Q: What does LDA give for ordered Hg₀.₈Zn₀.₂Se₀.₈Te₀.₂ [Imm2, no. 44]?
A: The ΔHf is -0.25 eV/atom.

Q: What does GGA-PBEsol give for Ge₂Sn₂Si₃C [Amm2, no. 38]?
A: The ΔHf is 0.33 eV/atom.

Q: What does B3LYP give for InAl2N3 [P-3m1] (+2% uniaxial strain along [1-100])?
A: The calculated direct band gap is 4.459 eV.

Task: estimate the r²SCAN result for ordered Zr₀.₇₅Hf₀.₂₅Si [Pm, no. 6].
Answer: crystal density 6.705 g/cm³, average nearest-neighbor distance ⟨dNN⟩ 2.595 Å, length of lattice vector a 5.292 Å, lattice parameter b 3.789 Å, unit cell dimension c 6.971 Å and β (conventional cell) 90.12 deg